First-principles data

α-Si3N4, carbon substituting for nitrogen (site 4 of 4), 1 out of 16 by r2SCAN meta-GGA => unit cell dimension a 7.788 Å, c lattice constant 5.623 Å, average distance from the impurity site to the 3 nearest atoms 1.813 Å, per-atom volume change ΔV/V0 1.059 %
NbSiC2 (P3m1), N substituting for C (next to 3 Si), 1 in 16 by DFT (PBE) => unit cell dimension a 3.198 Å, c lattice constant 11.09 Å, average distance from the impurity site to the 3 nearest atoms 1.941 Å, per-atom volume change ΔV/V0 -0.654 %